With DFT (PBEsol), we obtain for a (110) slab of zinc blende gallium phosphide in F-43m (15.4 Å film) an electron affinity of 4.30 eV. In experiments on it, the electron affinity is 3.45 eV (single crystal, (110) face, cleaved surface, approximate preliminary value, photoemission). With EAM (force field), we obtain for the (0001) surface of Pt2Ni in P-3m1 (12.9 Å film) a surface energy of 2.46 J/m². Calculations on a neutral In vacancy (site 2 of 4) in ordered InSe0.75S0.25 in P3m1 (32-atom cell, from the pure elements) with PET-OMat-S+D3(BJ) (machine-learned potential) yield a formation energy of 2.27 eV. With DFT (r2SCAN), we obtain for a (11-20) slab of ordered InP0.6As0.4 in R3m (8.6 Å film) an electron affinity of 4.00 eV.